Simulation summary

PET-OMat-S (machine-learned potential) gives HfTiNb2Se8 (C2/m) (remark: doubtful: it includes the strain energy of another functional's geometry) an energy of mixing from HfNbSe4 and TiNbSe4 in the P2/m structure of 3.344 meV/atom.